Within r²SCAN+rVV10, Cs2RbAg3P2 in R-3m, rhombohedral is found to have a largest principal value of the r2SCAN BTE lattice thermal conductivity tensor at 300 K of 0.53 W/mK.
Si2(CN2)N2 in Aea2, orthorhombic (temperature: 300) was studied in self-consistent phonons (a learned potential corrected by r²SCAN+rVV10, on DFT's structure as the potential relaxed it when warm), where its anharmonicity measure σ^A at 300 K without zero-point motion (SCPH, r2SCAN-corrected potential) equals 0.29.